Simulation summary

T′-CuLa2O4 (space group #139), (103)-oriented surface, terminated by a half-occupied layer of O, with O and La beneath by r2SCAN → outer atoms move out from slab middle (O) -0.53 Å
AlScSe5Sr2 (space group #36), (010)-oriented surface, terminated by a half-occupied layer of Se, with Se beneath by r²SCAN+rVV10 → outer atoms move out from slab middle (Se) -0.02 Å
MnSe4Zr2 (space group #12), (201)-oriented surface, Se-terminated, with Zr beneath by r2SCAN → outer atoms move out from slab middle (Se) 0.04 Å
AgAuTa (space group #129), (101)-oriented surface, terminated by a half-occupied layer of Au, with TaAg beneath by r2SCAN → outer atoms move out from slab middle (Au) 0.01 Å
AgHg2InS4 (space group #121), (001)-oriented surface, terminated by a half-occupied layer of Hg, with 2 S beneath by r²SCAN+rVV10 → outer atoms move out from slab middle (Hg) -1.22 Å
O6P2Sr (space group #14), (011)-oriented surface, terminated by a half-occupied layer of O, with O, PO, a half-occupied layer of O and O beneath by r2SCAN → outer atoms move out from slab middle (O) -0.10 Å
SrMnSbF (space group P4/nmm), (100) surface, ending in SrMnSbF over SrMnSbF by r2SCAN → outer atoms move out from slab middle (Sr) -0.27 Å, outer atoms move out from slab middle (Mn) -0.19 Å, outer atoms move out from slab middle (Sb) 0.14 Å, outer atoms move out from slab middle (F) -0.21 Å
Ag2S2Se2SiSr (space group #5), (100)-oriented surface, Ag-terminated, with SeS beneath by r2SCAN → outer atoms move out from slab middle (Ag) -0.28 Å